Simulation summary

RPBE//r²SCAN+rVV10 gives the reaction I* + H* → HI(g) (recombinative desorption) at the two atoms of one dimer (Ge-I and Sn-H) on otherwise H-covered Ge(001)-2×1 (2.56 nm² cell) (remark: not checked against measurements) a reaction energy (to the separated products) of 1.28 eV, a reaction energy (to the adsorbed products, before desorption) of 1.25 eV and a desorption energy of the gaseous product of 0.03 eV.